DFT results

compound & method & result \\
\hline
GeH2(OMe)2, 200 °C & B3LYP-D3(BJ) & TS energy on the oxide surface 0.39 eV; reaction energy on oxide -0.18 eV \\
BMe(OCH2CF3)(NMe2) at 250 °C & our DFT code (PBE-D3) & TS energy on the oxide surface 0.36 eV; reaction energy on oxide -0.12 eV; log10 of the selectivity ratio in favor of oxide 2.23; log10 hole-coating exposure (Pa·s) 6.69 \\
SiMe3(NHMe), 200 °C & B3LYP-D3(BJ) & TS energy on the oxide surface 0.40 eV; reaction energy on oxide -0.82 eV \\
SiH$_3$N(CC(F)(F)F)₂ at 200 °C & our DFT code (PBE-D3) & TS energy on the oxide surface 0.56 eV; reaction energy on oxide -0.56 eV; log10 of the selectivity ratio in favor of oxide 0.74; log₁₀(fraction of the slower surface coated) -0.37 \\
methyltris(dimethylamino)silane (200 °C) & our DFT code (PBE-D3) & TS energy on the oxide surface 0.34 eV; reaction energy on oxide -0.74 eV; log10 of the selectivity ratio in favor of oxide 8.54 \\
SnEt2(NMe2)2, 200 °C & PySCF (B3LYP, small basis) & TS energy on the oxide surface -0.47 eV; reaction energy on oxide -0.75 eV; log10 of the selectivity ratio in favor of oxide 10.2; log10 hole-coating exposure (Pa·s) 1.52 \\
SiMe3(OiPr), 220 °C & our DFT code (PBE-D3) & TS energy on the oxide surface 0.83 eV; reaction energy on oxide -0.25 eV; log10 of the selectivity ratio in favor of oxide 2.72; log10 hole-coating exposure (Pa·s) 11.8; log₁₀(fraction of the slower surface coated) -2.24 \\
SiH2Me(NHMe), 150 °C & our DFT code (PBE-D3) & TS energy on the oxide surface 0.22 eV; reaction energy on oxide -0.59 eV; log10 hole-coating exposure (Pa·s) 4.74 \\
GeMe3(NMe2), 100 °C & PySCF (B3LYP, small basis) & TS energy on the oxide surface 0.31 eV; reaction energy on oxide -0.62 eV; log10 of the selectivity ratio in favor of oxide 12.8 \\
GeH2(NMe2)2, 140 °C & B3LYP-D3(BJ) & TS energy on the oxide surface -0.05 eV; reaction energy on oxide -0.55 eV \\
(dimethylamino)trimethylsilane (DMATMS) at 140 °C & PySCF (B3LYP, small basis) & TS energy on the oxide surface 0.54 eV; reaction energy on oxide -0.76 eV; log10 of the selectivity ratio in favor of oxide 12.1 \\
Si(C(C(F)(F)F)(C(F)(F)F)C(F)(F)F)Cl3, 300 °C & B3LYP-D3(BJ) & TS energy on the oxide surface 1.05 eV; reaction energy on oxide -0.66 eV \\